Simulation summary

r2SCAN run on In4Al2Ba3 (space group C2/m), under 6 GPa finished: length of lattice vector a = 11.78 Å, lattice parameter b = 4.875 Å, c lattice constant = 9.302 Å, density ρ = 5.993 g/cm³, avg. NN distance r_NN = 2.955 Å, shortest bond length from Al to its first coordination sphere = 2.697 Å
GW (G0W0 from r2SCAN) run on VCsCl6 (space group F-43m) finished: calculated bandgap = 3.50 eV
HSE06 run on VMnLi4As3O12 (space group P1) finished: maximum atom-resolved spin moment = 4.591 μ_B
LDA run on LiMgSrSi2 (space group P4_2/mmc), cell parameters taken from SrMgZnSi2 finished: density of states N(E) averaged over approximately E_F ± 0.2 eV = 0.252 states/eV per atom